Q: What does HSE06 give for a vacancy–hydrogen defect pair (V_{Al}–Hᵢ) in AlN (aluminum nitride) (charge 0, spin 1, about Cs symmetry, nucleus: Al with 4 N at 1.87 to 1.89 Å, 1.89 Å from the atom with the most spin, mean of 2 alike) (remark: the isotropic part lacks core polarization)?
A: The isotropic component of the aluminum-27 hyperfine interaction is -11.8 MHz and the axial hyperfine coupling constant b of ²⁷Al with A∥ = a + 2b is 0.82 MHz.

Q: What does PBEsol on HSE06 geometries give for Ge on Al's site next to a vacancy of Al in alpha-Al2O3 (space group R-3c) (charge +1, spin 3/2, about C3 symmetry, nucleus: Al with 6 O at 1.85 to 1.97 Å, 4.0 Å from the atom with the most spin, mean of 3 alike) (remark: a state with opposed spins is lower; the ground state is unsure; the isotropic part lacks core polarization)?
A: The isotropic component of the aluminum-27 hyperfine interaction is 1.27 MHz and the axial hyperfine coupling constant b of ²⁷Al with A∥ = a + 2b is 0.74 MHz.

Q: What does DD-PBE0 on HSE06 geometries give for an aluminum–germanium defect pair (Al_{Si}–Ge_{Si}) in α-quartz silicon dioxide (space group P3₂21, No. 154) (charge 0, spin 1/2, about C1 symmetry, nucleus: Al with 4 O at 1.69 to 1.84 Å, part of the defect, 1.84 Å from the atom with the most spin) (remark: HSE06, which gave the structure, may spread the hole too far; the isotropic part lacks core polarization)?
A: The isotropic component of the aluminum-27 hyperfine interaction is -22.0 MHz and the axial hyperfine coupling constant b of ²⁷Al with A∥ = a + 2b is 1.18 MHz.

Task: estimate the DD-PBE0 on HSE06 geometries result for an aluminum–oxygen defect pair (Al_{Ga}–Oᵢ) in beta-gallium(III) oxide (space group C2/m, No. 12) (charge -1, spin 1/2, on the Ga site with 6 O at a mean 2.00 Å, about C1 symmetry, nucleus: Al with 6 O at 1.81 to 2.02 Å, part of the defect, 3.47 Å from the atom with the most spin) (remark: this charge is never the stable one; the isotropic part lacks core polarization).
Answer: isotropic component of the aluminum-27 hyperfine interaction -2.64 MHz and axial hyperfine coupling constant b of ²⁷Al with A∥ = a + 2b 0.95 MHz